DFT-r2SCAN run on Y3Zn3Ga (No. 44) finished: volume = 22 Å^3/atom
DFT-r2SCAN run on NiIrGe (Pnma) finished: n(Ni 3d) per atom summed over filled states = 8.9, DOS-weighted average of E − E_F over occupied Ni 3d states = -1.92 eV, n(Ir 5d) per atom summed over filled states = 8.1, DOS-weighted average of E − E_F over occupied Ir 5d states = -3.41 eV, n(Ge 4s) per atom summed over filled states = 1.4, DOS-weighted average of E − E_F over occupied Ge 4s states = -10.37 eV